First-principles data

first intermediate of Ge–O bond scission in GeCl(OH)2-OGeH3 (GeO2 cluster model) by aqueous OH⁻, 3 further explicit waters, etchant at 1 mol/L, associative path; at this point: adduct
functional: B3LYP-D4/C-PCM
Ge-O distance (bond to the leaving group): 1.833 Å